Computed values

Q: What does r2SCAN on HSE06 geometries give for vanadium (V, which isn't a vacancy) on Si's site next to interstitial H in 4H-SiC [P63mc] (4H polytype, charge -2, spin 1, on the quasi-cubic site of Si, about Cs symmetry, nucleus: Si with 4 C at 1.82 to 1.91 Å, 3.08 Å from the atom with the most spin, mean of 2 alike) (remark: the isotropic part lacks core polarization)?
A: The A_iso(²⁹Si) is -17.5 MHz and the b(²⁹Si) (A∥ = a + 2b) is -0.77 MHz.